First-principles data

[r2SCAN] RhCu in R3̄m: absorptive part of the interband relative permittivity at 3 eV = 12, absorptive part of the interband relative permittivity at 5 eV = 5.0
[r2SCAN] CaMg12 in I4/mmm: absorptive part of the interband relative permittivity at 3 eV = 3.2, absorptive part of the interband relative permittivity at 5 eV = 0.88